| Compound | System | Functional | Remark | Ga 2p3/2 binding energy shift relative to the substrate peak [eV] |
|---|---|---|---|---|
| pristine β-Ga2O3(010) | surface Ga atom (bonded to 4 O; 0.7 Å below the adsorbate-free surface's top heavy atom) beside reacted AsH3 (split into AsH2 (on Ga) and H (on O)), adsorbed at a surface density of 0.73 × 10¹⁴ per cm² | HSE06 ΔSCF on r2SCAN+rVV10 geometries | its lab check passed, but had no case like this; the surface is metastable, as it has a lower form; other products may be lower | 0.96 |
| bare GaAs(110) | surface Ga atom (bonded to 3 As, and to Cl of the adsorbate; 0.6 Å below the adsorbate-free surface's top heavy atom) beside intact adsorbed Cl2, coverage 0.74 per nm² | HSE06 ΔSCF on r2SCAN+rVV10 geometries | its lab check passed, but had no case like this; at best metastable, as a reacted form is lower | 0.31 |